First-principles data

- Na2Li3FeO4 (space group Pnnm): r2SCAN+U first moment of the normalized sodium partial phonon density of states 184 cm⁻¹, first moment of the normalized lithium partial phonon density of states 454 cm⁻¹, first moment of the normalized iron partial phonon density of states 282 cm⁻¹, first moment of the normalized oxygen partial phonon density of states 382 cm⁻¹
- Ca2 Na3 O6 W1 (space group #12): r2SCAN+U first moment of the normalized sodium partial phonon density of states 200 cm⁻¹, first moment of the normalized calcium partial phonon density of states 254 cm⁻¹, first moment of the normalized tungsten partial phonon density of states 175 cm⁻¹, first moment of the normalized oxygen partial phonon density of states 409 cm⁻¹
- Cu3ZnF8 (space group P1): r2SCAN meta-GGA first moment of the normalized copper partial phonon density of states 206 cm⁻¹, first moment of the normalized zinc partial phonon density of states 184 cm⁻¹, first moment of the normalized fluorine partial phonon density of states 288 cm⁻¹
- Y3ONSe2 (space group C2/m): r2SCAN meta-GGA first moment of the normalized yttrium partial phonon density of states 172 cm⁻¹, first moment of the normalized oxygen partial phonon density of states 399 cm⁻¹, first moment of the normalized nitrogen partial phonon density of states 473 cm⁻¹, first moment of the normalized selenium partial phonon density of states 139 cm⁻¹
- IrSF (space group R3m): r2SCAN+rVV10 first moment of the normalized iridium partial phonon density of states 154 cm⁻¹, first moment of the normalized sulfur partial phonon density of states 384 cm⁻¹, first moment of the normalized fluorine partial phonon density of states 258 cm⁻¹
- yavapaiite (potassium iron(III) sulfate): r2SCAN+U first moment of the normalized potassium partial phonon density of states 107 cm⁻¹, first moment of the normalized iron partial phonon density of states 244 cm⁻¹, first moment of the normalized sulfur partial phonon density of states 683 cm⁻¹, first moment of the normalized oxygen partial phonon density of states 509 cm⁻¹
- Ag3 C6 K1 Mn1 N6 (space group #149): r2SCAN meta-GGA first moment of the normalized potassium partial phonon density of states 118 cm⁻¹, first moment of the normalized silver partial phonon density of states 89 cm⁻¹, first moment of the normalized manganese partial phonon density of states 167 cm⁻¹, first moment of the normalized carbon partial phonon density of states 631 cm⁻¹, first moment of the normalized nitrogen partial phonon density of states 529 cm⁻¹
- bismuth disulfide (space group #12): r2SCAN+rVV10 first moment of the normalized bismuth partial phonon density of states 75 cm⁻¹, first moment of the normalized sulfur partial phonon density of states 214 cm⁻¹
- As1 Cu1 Eu1 (space group #194): r2SCAN meta-GGA first moment of the normalized europium partial phonon density of states 88 cm⁻¹, first moment of the normalized copper partial phonon density of states 141 cm⁻¹, first moment of the normalized arsenic partial phonon density of states 155 cm⁻¹
- D03 FeCo3: r2SCAN meta-GGA first moment of the normalized iron partial phonon density of states 221 cm⁻¹, first moment of the normalized cobalt partial phonon density of states 209 cm⁻¹
- Tl2Mg(SeO4)2·6H2O (space group P21/c): r2SCAN meta-GGA first moment of the normalized thallium partial phonon density of states 40 cm⁻¹, first moment of the normalized magnesium partial phonon density of states 320 cm⁻¹, first moment of the normalized hydrogen partial phonon density of states 1700 cm⁻¹, first moment of the normalized selenium partial phonon density of states 321 cm⁻¹, first moment of the normalized oxygen partial phonon density of states 410 cm⁻¹
- GdOF (space group R-3m): r2SCAN meta-GGA first moment of the normalized gadolinium partial phonon density of states 142 cm⁻¹, first moment of the normalized oxygen partial phonon density of states 413 cm⁻¹, first moment of the normalized fluorine partial phonon density of states 274 cm⁻¹
- copper tungsten selenide (space group #121): r2SCAN+rVV10 first moment of the normalized copper partial phonon density of states 150 cm⁻¹, first moment of the normalized tungsten partial phonon density of states 171 cm⁻¹, first moment of the normalized selenium partial phonon density of states 163 cm⁻¹
- K2 Li14 O14 Pb3 (space group #71): r2SCAN meta-GGA first moment of the normalized potassium partial phonon density of states 91 cm⁻¹, first moment of the normalized lithium partial phonon density of states 443 cm⁻¹, first moment of the normalized lead partial phonon density of states 137 cm⁻¹, first moment of the normalized oxygen partial phonon density of states 373 cm⁻¹
- tetragonal silicon disulfide: r2SCAN meta-GGA first moment of the normalized silicon partial phonon density of states 389 cm⁻¹, first moment of the normalized sulfur partial phonon density of states 264 cm⁻¹
- barium superoxide (space group #14): r2SCAN meta-GGA DOS-weighted average phonon frequency ω_av 290 cm⁻¹, Debye temp. (from avg. phonon frequency) 556 K, largest gap in the phonon spectrum 890 cm⁻¹, zero-point energy 53.9 meV/atom, heat capacity per unit mass at constant volume and 298 K 0.518 J/g·K
- Hf1 Mn2 O8 W1 (space group #65): r2SCAN+U first moment of the normalized manganese partial phonon density of states 266 cm⁻¹, first moment of the normalized hafnium partial phonon density of states 148 cm⁻¹, first moment of the normalized tungsten partial phonon density of states 185 cm⁻¹, first moment of the normalized oxygen partial phonon density of states 454 cm⁻¹
- Ba1 Cu2 O3 (space group #65): r2SCAN meta-GGA first moment of the normalized barium partial phonon density of states 105 cm⁻¹, first moment of the normalized copper partial phonon density of states 216 cm⁻¹, first moment of the normalized oxygen partial phonon density of states 364 cm⁻¹
- AgCu2AsTe4 (space group I-42m): r2SCAN+rVV10 DOS-weighted average phonon frequency ω_av 119 cm⁻¹, Debye temp. (from avg. phonon frequency) 227 K, largest gap in the phonon spectrum 0 cm⁻¹, zero-point energy 22.0 meV/atom, heat capacity per unit mass at constant volume and 298 K 0.235 J/g·K
- B20 manganese monosilicide (space group #198): r2SCAN meta-GGA first moment of the normalized manganese partial phonon density of states 241 cm⁻¹, first moment of the normalized silicon partial phonon density of states 303 cm⁻¹
- Ba1 Si2 Zn2 (space group #139): r2SCAN meta-GGA first moment of the normalized barium partial phonon density of states 100 cm⁻¹, first moment of the normalized zinc partial phonon density of states 122 cm⁻¹, first moment of the normalized silicon partial phonon density of states 250 cm⁻¹
- Al4 Mn1 Se8 Zn1 (space group #81): r2SCAN+rVV10 first moment of the normalized zinc partial phonon density of states 141 cm⁻¹, first moment of the normalized manganese partial phonon density of states 167 cm⁻¹, first moment of the normalized aluminum partial phonon density of states 314 cm⁻¹, first moment of the normalized selenium partial phonon density of states 150 cm⁻¹
- 1T-ZrS2 (space group P-3m1): r2SCAN+rVV10 first moment of the normalized zirconium partial phonon density of states 155 cm⁻¹, first moment of the normalized sulfur partial phonon density of states 251 cm⁻¹
- O9 Si3 Sr1 Zr1 (space group #188): r2SCAN meta-GGA first moment of the normalized strontium partial phonon density of states 106 cm⁻¹, first moment of the normalized zirconium partial phonon density of states 231 cm⁻¹, first moment of the normalized silicon partial phonon density of states 598 cm⁻¹, first moment of the normalized oxygen partial phonon density of states 504 cm⁻¹